- At₂Cl₂Cs₂Pb (I4/mmm, No. 139), +1% uniaxial strain along [110]: hybrid DFT (HSE06) theoretical band gap 3.07 eV